Hf4InBi2N2 in P63/mmc; r2SCAN meta-GGA; ρ$_{calc}$: 12.08 g/cm3; energy above the convex hull of competing phases: 35 meV atom⁻¹; E$_{coh}$ per atom: 5.62 eV atom⁻¹; N(E$_{F}$): 0.34 per eV per atom
CuGeSiO$_{5}$ in P2$_{1}$/m, no. 11; r2SCAN+U+rVV10; K$_{0}$: 55 GPa